Computed values

formula  symmetry  case  theory  remark  result
Cu$_{5}$Sc$_{6}$Zn  Cmmm  W substitutional on Sc (W$_{Sc}$) (next to 7 Cu, 6 Sc and 1 Zn), 1 of 18 replaced  SOGGA  doubtful: it includes the strain energy of another functional's geometry  substitution energy 2.20 eV
AgGa$_{2}$Pt  Pmc2$_{1}$  -  DFT (r2SCAN)  -  mass per unit volume 10.96 g cm⁻³; mean nearest-neighbour (NN) spacing 2.543 Å; lattice parameter along the a axis 3.442 Å; unit cell dimension b 6.624 Å; cell length c 5.879 Å; mean interatomic distance between silver and its 10 nearest neighbouring atoms 2.841 Å
AlSc$_{2}$Se  R$\bar{3}$m  -  OFR2  -  DOS within ~0.4 eV of E$_{F}$ 0.416 states/eV per atom
Ag$_{2}$BaSn$_{2}$  I4/mmm  (100) surface, 4.8 Å slab  DFT-PBEsol  -  electron work function 3.68 eV
AgFe$_{11}$Ge$_{4}$  P$\bar{4}$3m  -  DFT (r2SCAN)  -  DOS within ~0.4 eV of E$_{F}$ 0.642 states/eV per atom; spin polarisation of the electronic states near the Fermi level -43.17 %; highest spin moment of any atom 2.815 μ_B
VMoPt4Si6  Pm  neutral V-on-Pt antisite (site 3 of 4), 24-atom cell  DFT (r2SCAN)  -  mean radial shift ⟨Δr⟩ of the defect's first neighbours (negative if inward) 0.019 Å; displacement d$_{max}$ of the most displaced host atom 0.142 Å
ordered Ga$_{0.6}$Al$_{0.4}$P$_{0.6}$Sb$_{0.4}$  Imm2  -  optPBE-vdW  -  electron band mass 0.32 m_e
Bi$_{5}$GePt$_{3}$  P31m  -  PET-OMAD-S (machine-learned potential)  -  polycrystalline shear modulus in the Voigt-Reuss-Hill approximation 21.23 GPa; E$_{VRH}$ 57.31 GPa; elastic constant C$_{11}$ 114.9 GPa; elastic constant C$_{12}$ 47.17 GPa; elastic constant C$_{13}$ 44.58 GPa; elastic constant C$_{33}$ 79.68 GPa
F$_{6}$FrMnRb  F$\bar{4}$3m  (110) surface, 12.5 Å slab  DFT (r2SCAN)  -  computed band-gap energy 3.43 eV
IrPdSi2  Pmc21  (010) surface, 12.1 Å film  r2SCAN+SOC  doubtful  electron work function 4.32 eV
CuFeI$_{4}$  C2  neutral I vacancy (V$_{I}$) (site 2 of 2), supercell of 36 atoms  DFT-PBEsol  doubtful  total magnetic moment per cell 0.394 μ_B; highest spin moment of any atom 3.428 μ_B
Ag$_{2}$FePd$_{9}$  P4/mmm  -  DFT (r2SCAN)  -  lattice parameter along the a axis 3.940 Å; cell length c 11.67 Å
ZrTiFe2  P4/mmm  Mg substituting for Ti, 1 in 8  r2SCAN+SOC  -  DOS within ~0.4 eV of E$_{F}$ 0.301 states/eV per atom
AuBr$_{6}$Cs$_{2}$Cu  I4/mmm  (100) surface, 3.8 Å slab  hybrid DFT (HSE06)  -  mean nearest-neighbour (NN) spacing 2.641 Å; distance between the top and bottom atomic planes of the slab 3.457 Å; minimum nearest-neighbour distance 2.232 Å
ScAgTe2  P-421m  neutral Te vacancy, 32-atom cell, from the pure elements  SevenNet-l3i5 (machine-learned potential)  -  ΔE$_{f}$ 2.03 eV
Pt$_{2}$RuSc$_{3}$  P4/mmm  neutral Ru antisite on the Pt site (Ru$_{Pt}$), relative to the pure elements, supercell of 24 atoms  DFT (r2SCAN)  doubtful  ΔE$_{f}$ 1.18 eV